{"formula": "MoTi3C4", "sg": "I4/mmm", "xc": "PET-OMAD-S (machine-learned potential)", "volume [Å³/atom]": 9.9}
{"formula": "PbAu3Mg4", "sg": "R-3m", "xc": "PET-OMAD-S (machine-learned potential)", "volume [Å³/atom]": 19.0}
{"formula": "Mn2ScBa3O9", "sg": "P-3m1", "xc": "r²SCAN", "remark": "not the ground state", "volume [Å³/atom]": 12.8}
{"formula": "HfSrBaS4", "sg": "Cmcm", "xc": "r²SCAN", "volume [Å³/atom]": 26.7}